Calculated properties

## B4P2AsSb (Pmm2), at 10 GPa
GGA-PBEsol results
lowest optical phonon at the zone centre (negative if imaginary): 133.2 cm⁻¹
mean lattice thermal conductivity at 300 K: 229.8 W/(m K)
mean lattice thermal conductivity at 300 K with a single isotope of each element: 278.3 W/(m K)

## Ca₃Y (Pm3̄m, #221)
rev-vdW-DF2 results
lowest optical phonon at the zone centre (negative if imaginary): 114.6 cm⁻¹

## CaPtCuSi₂ (I4̄m2, #119)
r²SCAN results
lowest optical phonon at the zone centre (negative if imaginary): 95.90 cm⁻¹

## InGa₂AlAs₄ (Pmm2, #25)
HSE results
lowest optical phonon at the zone centre (negative if imaginary): 58.03 cm⁻¹

## HfS (I4₁md, #109)
AM05 results
lowest optical phonon at the zone centre (negative if imaginary): 125.5 cm⁻¹

## SrPdSb (P6₃/mmc, #194)
GGA-PBEsol results
lowest optical phonon at the zone centre (negative if imaginary): 53.10 cm⁻¹

## NbS (P6̄m2, #187)
MACE-MPA-0 (machine-learned potential) results
lowest optical phonon at the zone centre (negative if imaginary): 229.5 cm⁻¹

## Na6S2Se (I4/mmm)
PET-OMat-S (machine-learned potential) results
lowest optical phonon at the zone centre (negative if imaginary): 74.26 cm⁻¹
mean lattice thermal conductivity at 300 K: 2.689 W/(m K)
lattice thermal conductivity across the c axis at 300 K: 3.039 W/(m K)
lattice thermal conductivity along the c axis at 300 K: 1.990 W/(m K)
mean lattice thermal conductivity at 300 K with a single isotope of each element: 2.701 W/(m K)

## Ta₂Nb₇ (C2/m, #12), biaxially strained by +1% in the (100) plane
PET-MAD-S 1.6 (machine-learned potential) results
lowest optical phonon at the zone centre (negative if imaginary): 73.54 cm⁻¹

## MgAg₂Te₂ (P3̄m1, #164)
vdW-DF3-opt2 results
lowest optical phonon at the zone centre (negative if imaginary): 63.06 cm⁻¹

## TaIrPdNi (I-4m2)
r²SCAN results
lowest optical phonon at the zone centre (negative if imaginary): 122.6 cm⁻¹

## Bi₂Ge₂O₇ (C2/m, #12)
GGA-PBEsol results
lowest optical phonon at the zone centre (negative if imaginary): 18.56 cm⁻¹
mean electronic relative permittivity: 4.780
long-wavelength refractive index (mean over directions): 2.186

## HgCN₂ (P2₁/c, #14), biaxially strained by -1.5% in the (010) plane
rVV10 results
lowest optical phonon at the zone centre (negative if imaginary): 30.81 cm⁻¹

## TiNH (F4̄3m, #216), shear strain of +3% between the [001] and [110] directions
HSE03 results
lowest optical phonon at the zone centre (negative if imaginary): 197.6 cm⁻¹

## YZrO2 (P4/mmm)
MACE-MPA-0 (machine-learned potential) results
lowest optical phonon at the zone centre (negative if imaginary): -66.73 cm⁻¹

## AlPdAu₆ (I4/mmm, #139)
GGA-PBEsol results
lowest optical phonon at the zone centre (negative if imaginary): 51.88 cm⁻¹

## TaPt₂SSe₅ (P3m1, #156), biaxially strained by -0.8% in the (0001) plane
rVV10 results
lowest optical phonon at the zone centre (negative if imaginary): 20.09 cm⁻¹

## Au₂Ni₃AgIn₂ (C222, #21)
SevenNet-l3i5 (machine-learned potential) results
lowest optical phonon at the zone centre (negative if imaginary): 47.05 cm⁻¹

## L10 MnPd (P4/mmm)
HSE results
remark: not the ground state
lowest optical phonon at the zone centre (negative if imaginary): 187.6 cm⁻¹

## F (I4/m, #87)
rVV10 results
lowest optical phonon at the zone centre (negative if imaginary): -65.95 cm⁻¹

## LiHgBr3 (C2/m), -0.5% biaxial strain in the (001) plane
r2SCAN+D3(BJ) results
lowest optical phonon at the zone centre (negative if imaginary): 10.88 cm⁻¹

## Cs₂PbCl₂At₂ (I4/mmm, #139), under 3 GPa
LDA results
lowest optical phonon at the zone centre (negative if imaginary): 19.49 cm⁻¹

## Pb₄Hg₂Se₃Te₃ (Cm, #8)
SevenNet-l3i5 (machine-learned potential) results
lowest optical phonon at the zone centre (negative if imaginary): 14.13 cm⁻¹

## K₂BaSnI₆ (R3, #146), [112̄0] axis strained by +1.6%, remaining dimensions unchanged
r²SCAN results
lowest optical phonon at the zone centre (negative if imaginary): 29.40 cm⁻¹